Calculated properties

When Ag2 Mo3 O16 S3 (C2) is calculated with r²SCAN, the first-shell ⟨d⟩ at the S site is 1.633 Å.